{"formula": "MnO8Sn3", "sg": "Pmmm, #47", "xc": "r²SCAN+rVV10", "ρ_calc [g/cm3]": 6.60, "signed distance to the hull of all other phases (positive above) [meV/atom]": 53, "atomization energy per atom [eV atom⁻¹]": 4.99}
{"formula": "LiTlCa2O4", "sg": "I4/mmm", "xc": "r²SCAN+rVV10", "formation energy per atom [eV atom⁻¹]": -2.29}
{"formula": "B13Be3N15", "sg": "R3m, #160", "xc": "a fit to the RPA's screening (on r²SCAN's bands)", "screening parameter [Å⁻¹]": 1.57}
{"formula": "O5PSb", "sg": "C2/c, #15", "xc": "r²SCAN", "calculated bandgap energy [eV]": 3.65}
{"formula": "I4PdRbTl", "sg": "P4/mmm, #123", "xc": "vdW-DF-cx", "ρ_calc [g/cm3]": 5.17, "signed distance to the hull of all other phases (positive above) [meV/atom]": 34}
{"formula": "orthorhombic calcium metatantalate", "xc": "HSE", "net magnetic moment μ [Bohr magnetons per atom]": 0.00}
{"formula": "AsPtSb", "sg": "Pbca, #61", "xc": "r²SCAN+rVV10", "bulk elastic modulus [GPa]": 135}
{"formula": "C5Mo4Ta", "sg": "P6_3/mmc, #194", "xc": "r²SCAN", "bulk elastic modulus [GPa]": 352}